Calculated properties

[r²SCAN] Sc9Ni5Ge8 [Immm]: atomic volume = 16.9 Å³ per atom
[r²SCAN] neptunium diarsenide [P4/nmm]: Np-site μ_spin magnitude (incl. SOC) = 2.91 μ_B
[HSE] C₆H₁₆Cl₂GeN₈ [C2/c]: calculated minimum direct energy gap = 4.42 eV, calculated band gap including spin-orbit coupling = 4.37 eV
[r²SCAN] Ba₄Al₃Ge₅ [P6̄m2]: ρλ along the worst axis = 88.4 ×10⁻¹⁶ Ω m²
[r²SCAN] CaPtZnGa2 [Imm2]: ρλ along the worst axis = 12.6 ×10⁻¹⁶ Ω m²
[r²SCAN] K2URuO6 [Fm-3m]: ⟨q_Bader⟩(K) = 0.84 e, ⟨q_Bader⟩(U) = 2.91 e, ⟨q_Bader⟩(Ru) = 1.95 e, ⟨q_Bader⟩(O) = -1.09 e
[HSE] C₁₁H₁₂Cl₃N₂O₂PS [P1̄]: calculated band gap = 4.26 eV
[r2SCAN shifted to the HSE06 gap] Hf₂Ru₃Sb₂ [R3m]: calculated optical absorption onset relative to Eg = 0.12 eV, direct absorption onset at α = 10 μm⁻¹ = 1.62 eV, optical absorption coefficient for vertical transitions at a wavelength of 589 nm = 72 per μm, photovoltaic efficiency limit of a 0.5 μm film from direct optical transitions = 28.9 %
[HSE] CaLaCrMoO6 [Pc]: largest sphere-integrated Cr moment magnitude = 2.37 μ_B, largest sphere-integrated Mo moment magnitude = 1.02 μ_B
[r2SCAN with spin–orbit coupling] GaHTe [Cm]: valence-band spin-splitting energy = 0.00 meV, valence-band spin-splitting constant = 0.06 eV Å, conduction-band spin splitting Δc = 2 meV
[r2SCAN+U shifted to the HSE06 gap] Zn₂FeCr₃O₈ [R3̄m]: static refractive index n(0) = 2.11, clamped-ion dielectric permittivity ε(∞) = 4.44, real part of the complex refractive index at 589 nm = 2.17, static electronic birefringence = 0.008, optical birefringence at 589 nm = 0.014, Vd = 23
[r²SCAN] Sc3PtC [Pm-3m]: imaginary part of the interband dielectric function at 0.5 eV = 42, imaginary part of the interband dielectric function at 0.75 eV = 39, imaginary part of the interband dielectric function at 1 eV = 33, imaginary part of the interband dielectric function at 1.25 eV = 12, imaginary part of the interband dielectric function at 1.5 eV = 13, imaginary part of the interband dielectric function at 2 eV = 14